The band of the antisymmetric C-H stretch of CH3 bonded to N (the lower in wavenumber of 2 such; 2 modes per cell) at the reacting site after the step N-Hf(NH2)(NMe2)2* + NH3 → N-Hf(NH2)2(NMe2)* + HNMe2 (earlier: Hf(NMe2)4 binds at N-H and loses NMe2 as HNMe2, then NH3 replaces the grafted group's NMe2 with NH2, releasing HNMe2) on β-Si3N4(0001) surface terminated with 6.0 NH2 and 6.0 NH per nm² (cell area 1.5 nm²) was studied in r²SCAN+rVV10 (remark: the product may have lower forms), where its average length of the bonds undergoing the stretching vibration equals 1.103 Å and its Cartesian IFC between the bonded atoms in the bond direction equals 26.6 eV/Å².
Within PBEsol, the band of the antisymmetric Si-C stretch of CH3 bonded to Si (mixed with the motion of the slab's own bonds; rock of CH3 bonded to Si; 2 modes per cell) at the reacting site before the step O-SiMe3* + AlMe3 → O-AlMe2* + SiMe4 (earlier: SiMe3(NMe2) binds at O-H and loses NMe2 as HNMe2) on α-cristobalite SiO2(101) surface with 4.9 single silanol groups per nm² (cell area 1.6 nm²) is found to have an average length of the bonds undergoing the stretching vibration of 1.864 Å.
Within PBEsol, the band of the antisymmetric Hf-O stretch of O bonded to three Hf (the 3rd highest in wavenumber of 3 such; one mode per cell) at the reacting site after the step O-H* + O-HfCl3* → (O)2HfCl2* + HCl (earlier: HfCl4 binds at O-H and loses Cl as HCl; one surface proton had also moved) on hydroxylated monoclinic HfO2(001), with 7.6 bridging OH per nm² (1.1 nm² cell) (remark: the product may have lower forms) is found to have an average length of the bonds undergoing the stretching vibration of 2.000 Å.
Within rev-vdW-DF2, the band of the antisymmetric Mo-O stretch of O bonded to three Mo (the higher in wavenumber of 2 such; one mode per cell) at the reacting site after the step OH* → O* + H* (earlier: OH is adsorbed alone) on adsorbate-free Mo(110) (cell area 1.1 nm²) (remark: the product may have lower forms) is found to have an average length of the bonds undergoing the stretching vibration of 2.054 Å.
The band of the symmetric C-H stretch of CH2 bonded to C and Ru (one mode per cell) at the reacting site after the step Pt(MeCp)Me3 → C9H15Pt* + H* (Pt(MeCp)Me3 dissociates at a C-H bond of the ring's methyl) on adsorbate-free Ru(0001) (cell area 1.0 nm²) was studied in r²SCAN+rVV10 (remark: the product may have lower forms), where its average length of the bonds undergoing the stretching vibration equals 1.091 Å and its Cartesian IFC between the bonded atoms in the bond direction equals 30.6 eV/Å².
Within rev-vdW-DF2, the band of the Si-N stretch of NH bonded to Ga and Si (mixed with the skeletal bend at Si bonded to three C and N; one mode per cell) at the reacting site after the step N-H* + SiMe3(NMe2) → N-SiMe3* + HNMe2 on GaN(10-10), with one NH2 on each top Ga and one H on each top N (1.0 nm² cell) (remark: the product may have lower forms) is found to have an average length of the bonds undergoing the stretching vibration of 1.751 Å.
The band of the O-H stretch of OH bonded to Ga and In (one mode per cell) at the reacting site before the step O-H* + O-AlMe2* → (O)2AlMe* + CH4 (earlier: AlMe3 monomer binds at O-H and loses Me as CH4) on InGaZnO4 (amorphous, surface OH: 6.9 nm⁻²) (cell area 1.2 nm²) was studied in rev-vdW-DF2 (remark: one small patch, and a learned potential made the glass), where its average length of the bonds undergoing the stretching vibration equals 0.974 Å.
Within rev-vdW-DF2, the band of the Hf-O stretch of O bonded to C and Hf (one mode per cell) at the reacting site after the step Si-H* + Hf(MeCp)2Me(OMe) → Si-Hf(MeCp)2(OMe)* + CH4 on H-terminated Si(100)-(2×1) (one H per dimer atom) (cell area 1.2 nm²) (remark: the product may have lower forms) is found to have an average length of the bonds undergoing the stretching vibration of 1.937 Å.
Within rev-vdW-DF2, the band of the symmetric Hf-N stretch of N bonded to two C and Hf (mixed with the rock of CH3 bonded to N; symmetric N-C stretch of CH3 bonded to N; one mode per cell) at the reacting site after the step Hf(NMe2)4 → Hf(NMe2)3* + NMe2* on clean Ge(100)-p(2×2) with buckled dimers (cell area 1.3 nm²) (remark: the product may have lower forms) is found to have an average length of the bonds undergoing the stretching vibration of 2.010 Å.